Computed values

Q: What does HSE06 give for an Al–As defect pair (Al$_\text{Ga}$–As$_\text{N}$) in wurtzite GaN?
A: The association energy ((Al$_\text{Ga}$-As$_\text{N}$)$^{••}$ formed from Al$_\text{Ga}^{×}$ + As$_\text{N}^{•}$ + h⁺, > 0 is attractive) is -0.14 eV, the association energy ((Al$_\text{Ga}$-As$_\text{N}$)$^{•}$ formed from Al$_\text{Ga}^{×}$ + As$_\text{N}^{•}$, > 0 is attractive) is -0.18 eV and the association energy ((Al$_\text{Ga}$-As$_\text{N}$)$^{×}$ formed from Al$_\text{Ga}^{×}$ + As$_\text{N}^{×}$, > 0 is attractive) is -0.22 eV.

Task: estimate the HSE06 result for a Ca–Sc defect pair (Ca$_\text{Hf}$–Sc$_\text{Hf}$) in monoclinic HfO$_{2}$ (remark: the host may rearrange around Ca_Hf–Sc_Hf(-1); the host may rearrange around Ca_Hf(0)).
Answer: association energy ((Ca$_\text{Hf}$-Sc$_\text{Hf}$)′ formed from Ca$_\text{Hf}^{×}$ + Sc$_\text{Hf}$′, > 0 is attractive) 0.47 eV

Task: estimate the PBE0 result for a Sc–W defect pair (Sc$_\text{Hf}$–W$_\text{Hf}$) in ordered Hf$_{0.5}$Zr$_{0.5}$O$_{2}$ (space group Pc) (an ordered alloy) (remark: some electrons of Sc_Hf–W_Hf(-4) may be the host's own; some electrons of W_Hf(-3) may be the host's own).
Answer: association energy ((Sc$_\text{Hf}$-W$_\text{Hf}$)′′′′ formed from Sc$_\text{Hf}$′ + W$_\text{Hf}$′′′, > 0 is attractive) -0.29 eV

Q: What does HSE06 give for a P–vacancy defect pair (P$_\text{Te}$–Vac$_\text{Te}$) in zinc-blende ZnTe (remark: P_Te–v_Te can rearrange into a lower defect; v_Te can rearrange into a lower defect)?
A: The association energy ((P$_\text{Te}$-Vac$_\text{Te}$)$^{•}$ formed from P$_\text{Te}$′ + Vac$_\text{Te}^{••}$, > 0 is attractive) is 0.69 eV.